According to r2SCAN+D3(BJ), a neutral Hf monovacancy (v_Hf) (site 3 of 4) in Hf4VS9Te (P3m1) (45-site supercell) (remark: doubtful: the cells may differ in a second way, such as a distortion that only some of them made, so their differences needn't come from the stated change) has a DOS within ~0.4 eV of EF of 0.153 states/eV per atom, a spin polarization around the Fermi energy of 60.13 %, a total spin magnetic moment of the cell of 4.051 μ_B and a maximum spin magnetic moment on a single atom of 1.552 μ_B.

At the DFT (r2SCAN) level, a neutral Zn monovacancy (V_Zn) in Ti5Zn2Ga5 (C2/m) (36-site supercell) shows a DOS within ~0.4 eV of EF of 0.603 states/eV per atom.